r2SCAN meta-GGA gives V6AlP (Pm-3) a volume of 12.9 Å^3/atom.

r2SCAN meta-GGA predicts that Y5RuIr2 (Pbam) has a volume of 23.7 Å^3/atom.

r2SCAN meta-GGA predicts that Ca₃Y₃Pd₄ (Amm2) has a volume of 24.6 Å^3/atom.

r2SCAN meta-GGA gives MnN (P-1) a volume of 11.3 Å^3/atom.

r2SCAN meta-GGA gives Nb₆CrRu₅ (Cmmm) a volume of 15.6 Å^3/atom.

r2SCAN meta-GGA predicts that Ti₂Pd₉Cu (P4/mmm) has a volume of 14.6 Å^3/atom.

r2SCAN meta-GGA predicts that LaTcNiSi₂ (I-4m2) has a volume of 17.4 Å^3/atom.

r2SCAN meta-GGA predicts that Zr₅TaSi₄ (P4/m) has a volume of 18.2 Å^3/atom.

r2SCAN+rVV10 predicts that Na₃LaNd₂Se₆ (C2/m) has a volume of 27.2 Å^3/atom.

r2SCAN meta-GGA gives Zn₂PdF₈ (C2/m) a volume of 11.8 Å^3/atom.

r2SCAN meta-GGA gives RbTcF₆ (R-3m) a volume of 16.4 Å^3/atom.

r2SCAN meta-GGA gives TiPdIn (P6₃/mmc) a volume of 17.4 Å^3/atom.